Simulation summary

formula	symmetry	theory	specific heat at constant volume at 298 K [kJ/(kg K)]
NiO5Ti2	C2/c	r²SCAN+U	0.633
ZnH2Se2O8	P21/c	r²SCAN	0.597
BaLaCuS3	Pnma	r²SCAN	0.324
Ga5As3S3	Pmm2	r²SCAN	0.374
stannite BeCu2S4Sn	-	r²SCAN	0.455
AsBBaS4	Pnma	r²SCAN+rVV10	0.419
Ba2OTe	P4/nmm	r²SCAN+rVV10	0.227
Ag3NbSe4	P-43m	r²SCAN+rVV10	0.260